Simulation summary

Task: estimate the DFT (r2SCAN) result for cubic Au2AgAl (space group Fm-3m).
Answer: cell volume per atom 17 A^3/atom

Task: estimate the DFT (r2SCAN) result for rhombohedral KNbMoO6 (space group R3m).
Answer: net magnetization 0.0 μB per atom

Q: What does r²SCAN, of the electrons alone, at long wavelengths give for orthorhombic CuC4N3 (space group Fdd2)?
A: The refr. index is 1.686 and the birefringence δ is 0.461.

Q: What does hybrid DFT (HSE06) give for orthorhombic CsAgIBr (space group Cmcm)?
A: The calculated smallest direct gap is 3.54 eV and the calculated electronic band gap E_g with SOC included is 3.39 eV.